compound & symmetry & theory & ΔHf [eV/atom] \\
\hline
Cl6CoNiTl2 & Pmc21 & r²SCAN+U+rVV10 & -1.10 \\